In₂PdYb(001) surface (Cmcm, No. 63), In-terminated, with YbPd beneath
functional: r2SCAN
mean tensile surface stress (τ_11 + τ_22)/2: 1.2 N/m

GaY₃N(111) surface (Pm3̄m, No. 221), terminated by half a plane of N, with Y₃Ga beneath
functional: r2SCAN
mean tensile surface stress (τ_11 + τ_22)/2: 0.6 N/m

Ni₂SrGe(0001) surface (P6₃/mmc, No. 194), terminated by half a plane of Sr, with Ni beneath
functional: r2SCAN
mean tensile surface stress (τ_11 + τ_22)/2: 0.4 N/m

keutschite (Cu₂AgAsS₄), (102)-oriented surface, S-terminated, with AgCu₂AsS₂ beneath
functional: r2SCAN
mean tensile surface stress (τ_11 + τ_22)/2: 0.8 N/m